Calculated properties

Q: What does r²SCAN on r²SCAN+rVV10 geometries give for intact adsorbed (benzene)(1,3-cyclohexadiene)ruthenium on bare Co(0001) surface (surface coverage 1.19 nm⁻²) (remark: partly dissociated, with a bond stretched by over 18%)?
A: The Φ_(surface+adsorbate) is 3.31 eV.

Task: estimate the r²SCAN on r²SCAN+rVV10 geometries result for intact adsorbed TaCl5 on (111) surface of TiN with a full oxygen overlayer where the next nitrogen layer would lie and hydrogen on every third oxygen atom (surface coverage 1.08 nm⁻²) (remark: an idealized termination; a bond of the surface opens).
Answer: Φ_(surface+adsorbate) 4.58 eV

Task: estimate the r²SCAN on r²SCAN+rVV10 geometries result for reacted SiH2(NEt2)2 (split into C8H21N2Si (on Mo) and H (on Mo)) on bare Mo(110) surface (surface coverage 0.65 nm⁻²) (remark: other products may be lower).
Answer: Φ_(surface+adsorbate) 3.69 eV

Q: What does r²SCAN on r²SCAN+rVV10 geometries give for the adsorbed product of the step Pt(MeCp)Me3 → Pt(MeCp)Me2* + Me* on bare Al(111) (coverage 0.91 per nm²) (remark: the product may have lower forms)?
A: The Φ_(surface+adsorbate) is 3.75 eV.

Task: estimate the r²SCAN on r²SCAN+rVV10 geometries result for intact adsorbed TiF4 on Ir(111), with a quarter layer of O in fcc hollows (2×2) (coverage 0.98 per nm²) (remark: partly dissociated, with a bond stretched by over 18%; a bond of the surface opens).
Answer: Φ_(surface+adsorbate) 6.70 eV

Q: What does r²SCAN on r²SCAN+rVV10 geometries give for the adsorbed product of the step AlMe2* → AlMe* + Me* (earlier: AlMe3 monomer dissociates at its bond to Me) on bare Ta(110) surface (surface coverage 0.81 nm⁻²) (remark: the product may have lower forms)?
A: The Φ_(surface+adsorbate) is 4.31 eV.

Task: estimate the r²SCAN on r²SCAN+rVV10 geometries result for intact adsorbed TiBr4 on Ru(0001)-(2×2) with 0.25 ML of O in hcp sites (surface coverage 0.99 nm⁻²) (remark: partly dissociated, with a bond stretched by over 18%; at best metastable, as a reacted form is lower; a bond of the surface opens).
Answer: Φ_(surface+adsorbate) 5.41 eV

Task: estimate the r²SCAN on r²SCAN+rVV10 geometries result for the adsorbed product of the step Me* → CH2* + H* (earlier: Me is adsorbed alone) on bare Rh(111) surface (surface coverage 1.01 nm⁻²) (remark: the product may have lower forms).
Answer: Φ_(surface+adsorbate) 4.91 eV